Simulation summary

formula  symmetry  functional  bulk modulus [GPa]
Co₄NiAl₅  P4/mmm, no. 123  EAM (force field)  124
Sc4Ag2PdAl  R-3m  DFT (PBEsol)  96